Calculated properties

Within DFT-r2SCAN, the (100) face of rock-salt SnSb is found to have a surface energy of 0.32 J m⁻².
Pt$_{2}$ScSi in Pnma, orthorhombic was studied in DFT-r2SCAN, where its logarithmic average phonon frequency ω$_{log}$ in r2SCAN equals 13.3 meV and its twice the first moment of the Eliashberg function α²F(ω) in r2SCAN equals 142 meV².
Within r2SCAN+rVV10, CuIn3P2S2 in P-4m2 is found to have a volume of 23.2 Å³ per atom.
The (100) face of YbBr$_{2}$ in Pnnm, orthorhombic was studied in DFT-r2SCAN, where its surface energy equals 0.28 J m⁻².
Within DFT-r2SCAN, the (110) surface of CdIn2Pb3 in Cmmm is found to have a surface energy of 0.33 J m⁻².
Within r2SCAN+rVV10, CeAgPO in R-3m is found to have a net magnetic moment μ of 0.00 μ_B/atom.
ZrSnTe4 in P2/m was studied in r2SCAN+rVV10, harmonic, where its r2SCAN-calculated lowest optical vibrational frequency at Γ (minus sign for imaginary modes) equals 31 1/cm, its r2SCAN frequency of the highest-lying Γ phonon before the LO-TO correction equals 198 1/cm, its minimum r2SCAN phonon frequency at cell-doubling zone-boundary points (negative if imaginary) equals 17 1/cm, its largest imaginary phonon frequency (r2SCAN, given as negative, 0 if none) equals 0 1/cm, its maximum phonon frequency (r2SCAN) equals 198 1/cm and its r²SCAN mean phonon frequency equals 99 1/cm.
The (100) face of Rh$_{7}$Nb$_{3}$ in C2/m, monoclinic was studied in DFT-r2SCAN, where its surface energy equals 2.47 J m⁻².
Ag2MgGeSe4 in I-4 was studied in strained cells' stresses (r2SCAN), where its longitudinal elastic constant c$_{l}$ (input to AMSET) equals 71 GPa.
Within DFT-r2SCAN, PdAs in P$\bar{3}$m1, trigonal is found to have an enthalpy of formation of -0.23 eV atom⁻¹.
Within AMSET without the carriers' screening of phonons (r2SCAN's bands fitted to HSE06's, with spin-orbit coupling), Lu$_{2}$TeS$_{2}$ in Immm, orthorhombic is found to have a p-type carrier mobility at 600 K computed with AMSET of 18 cm²/(V s), a (S²σ)_max for hole doping (AMSET, T = 600 K) of 5.5 μW/(cm K²), a S (AMSET, p = 10¹⁹ cm⁻³, T = 600 K) of 308 uV/K, a p-type zT_max at 600 K for an assumed κ$_{lat}$ of 0.23, a hole mobility μ$_{h}$ at 600 K along the second-highest-mobility axis (AMSET) of 10 cm²/(V s) and an inverse hole lifetime due to polar phonons in the impurity-free crystal at 600 K of 217.9 per ps.
Within DFT-r2SCAN, ordered Mg$_{0.5}$Cd$_{0.25}$Zn$_{0.25}$Se in I$\bar{4}$2m, tetragonal is found to have a volume of 25.9 Å³ per atom.